Simulation summary

crystal & space group & theory & bulk modulus [GPa] \\
\hline
rhombohedral Ba4Pd4Li3CuZn4 & R3m & PET-OMat-S (machine-learned potential) & 36 \\